First-principles data

SCAN gives CoIr3Ga4 (Im-3m) a net magnetization of 0.09 μB/atom.